Computed values

r²SCAN run on intermetallic Zr2Pt2GaBi (space group I-42d) finished: formation enthalpy = -1.00 eV per atom
r2SCAN+U run on iron tin fluoride (FeSnF6) (space group C2/m) finished: D_calc = 3.82 g/cc
HSE run on In(HF2)F2 (space group C2/c) finished: theoretical bandgap energy = 6.65 eV
r²SCAN run on MgCoNi (space group Amm2) (remark: metallic, and in good metals electrons carry most of the heat) finished: bulk modulus divided by modulus of rigidity = 2.07, longitudinal acoustic velocity = 5.89 km/s, sound velocity v_T (shear mode) = 3.19 km/s, mean acoustic wave velocity = 3.56 km/s, Debye temperature θ_D = 451 K, minimal lattice thermal conductivity (k_min) = 1.2 W/m·K
r²SCAN run on intermetallic LuNiAl2 (space group Cmcm) finished: plasma frequency ω_p = 4.19 eV, Fermi-surface rms average of v_F = 5.47 ×10⁵ m/s, figure of merit ρ_0λ = 16.7 ×10⁻¹⁶ Ω m², smallest principal plasma frequency = 3.33 eV, highest plasma frequency ω_p in any direction = 5.09 eV, resistivity scaling figure of merit ρλ for the best axis = 11.6 ×10⁻¹⁶ Ω m²
r²SCAN run on calcium silver germanide (Ca2AgGe2) (space group P4/mbm) finished: unscreened Drude plasma energy = 3.64 eV, minimum unscreened plasma energy over polarizations = 2.65 eV, lowest plasmon energy = 12.96 eV, absorptance averaged over the solar spectrum in the opaque limit = 51 %, light transmittance τ_v of a 10 nm layer = 35 %, hyperbolic bandwidth = 0.00 eV
r2SCAN+rVV10 run on thallium cerium silver telluride (Tl2CeAg2Te4) (space group C2/m) finished: minimum silver–tellurium bond distance d_min = 2.81 angstrom, minimum cerium–tellurium bond distance d_min = 3.09 angstrom, minimum thallium–tellurium bond distance d_min = 3.39 angstrom
r²SCAN run on intermetallic Fe3IrPt4 (space group Pmma) finished: average volume per atom = 14.2 Å³/atom
r²SCAN run on barium silver zinc germanide (BaAgZnGe2) (space group I-4m2) finished: density of electronic states at ε_F = 0.29 per eV per atom
r2SCAN+rVV10 run on C7H14AgF3O3S4Si (space group P2_1) finished: average QTAIM atomic volume of Ag = 20.4 Å3, average QTAIM atomic volume of H = 6.6 Å3, average QTAIM atomic volume of Si = 4.5 Å3, average QTAIM atomic volume of C = 10.9 Å3, average QTAIM atomic volume of O = 16.6 Å3, average QTAIM atomic volume of S = 17.8 Å3
r²SCAN run on SrPtZn2Sn (space group Imm2) finished: R at λ = 450 nm = 58 %, R at λ = 550 nm = 68 %, R at λ = 633 nm = 70 %, R at λ = 650 nm = 69 %
r2SCAN shifted to the HSE06 gap run on As2Cu3KO10 (space group C2/m) finished: theoretical onset energy in excess of the band gap E_g = 0.58 eV, direct-transition absorption onset at α = 10 × 10⁴ cm⁻¹ = 2.86 eV, α_direct at λ = 589 nm = 0.00 per μm, limiting efficiency of a 0.5-micrometre-thick solar cell based on the direct absorption spectrum = 10.8 %